1. Ba3CuFe2O9 in P-3m1: r2SCAN+U computed energy band gap 0.00 eV
2. Hf4Rh5Ir in C2/m: r2SCAN meta-GGA electron occupation of the 5d subshell per hafnium atom 2.8, band center ε_5d − EF of occupied Hf states -3.29 eV, electron occupation of the 4d subshell per rhodium atom 8.3, band center ε_4d − EF of occupied Rh states -2.99 eV, electron occupation of the 5d subshell per iridium atom 8.0, band center ε_5d − EF of occupied Ir states -3.18 eV